DFT results

We ran DFT-PBEsol on S substituting for C (site 2 of 3) in Zr8C5N3 (R-3m) (1 in 10) and found that its substitutional energy is -0.31 eV.
We ran TM on a neutral Si vacancy (next to 3 Ge and 1 Sn) in Sn2SiGe2 (P1) (30-atom cell, from the pure elements) (remark: doubtful: it includes the strain energy of another functional's geometry) and found that its ΔE<sub>f</sub> is 0.64 eV.
When the (110) surface of FePt4Pd4 (I4/mmm) (5.8 Å film) is calculated with PBEsol+DMFT, the largest persistent d-electron local moment in the paramagnet is 2.987 μB and the max. instantaneous d moment is 3.111 μB.
When CaScAu<sub>4</sub>(110) (P4/mmm, No. 123) (10.1 Å thin film) is calculated with DFT-HSE06, the E<sub>vac</sub> − E<sub>F</sub> is 3.62 eV.